Calculated properties

interfacial N dangling bond backed by two Si and one Ga, with F added, in Si3N4 on the polar faces of Al0.25Ga0.75N, interface 1, a-Si3N4 on the metal face of Al0.25Ga0.75N(0001), 1.1 Å into the Si3N4 by r²SCAN (remark: one site in one model; shallow levels aren't counted; a lower structure may be missing; the passivant doesn't stay bonded at the defect; the defect moves or rebonds away from this site; the carrier is trapped on other atoms nearby) -> lowest-energy charge state with the Fermi level at the Al0.25Ga0.75N valence band edge 1 e, equilibrium charge state with E_F at the conduction band edge of Al0.25Ga0.75N -2 e
substitutional Ge at the Ga dangling-bond site (three N neighbours) near the interface between SiO2 and the polar faces of Al0.25Ga0.75N, Al0.25Ga0.75N side of interface 1 with SiO2 (Al0.25Ga0.75N(0001), metal polarity), distance 0.5 Å by r²SCAN (remark: one site in one model; shallow levels aren't counted; the defect moves or rebonds away from this site; includes a wider rearrangement of the stack) -> lowest-energy charge state with the Fermi level at the Al0.25Ga0.75N valence band edge 2 e, equilibrium charge state with E_F at the conduction band edge of Al0.25Ga0.75N 0.00 e